DFT results

According to rMS-RPBEl, neutral H_i in VRh6Al (P4/mmm, no. 123) (32-atom simulation cell) has a density of states within about 0.4 eV of the Fermi level of 0.722 states/eV per atom. According to r2SCAN+D3(BJ), neutral v_Ru in V6RuPd (Pm-3, no. 200) (32-atom simulation cell) has a density of states within about 0.4 eV of the Fermi level of 1.044 states/eV per atom.